DFT results

According to r²SCAN-D4//ωB97X-D3(BJ), the gas-phase dissociative electron attachment e⁻ + TiCl2(OH)2 → TiCl(OH)2⁻ + Cl (remark: not checked against measurements; a ground state's spin is unsure) has a thermochemical threshold at 0 K of 3.81 eV.